SevenNet-0 (machine-learned potential) run on tetragonal Sc3Mn2Pd (P4/mmm) (remark: doubtful: it relaxed to a cell whose proportions differ from the given one's by over 8%) finished: ΔE_f = -0.33 eV/atom
WC run on rhombohedral TaNiSi4 (R-3m) (remark: doubtful: it includes the strain energy of another functional's geometry) finished: ΔE_f = -0.26 eV/atom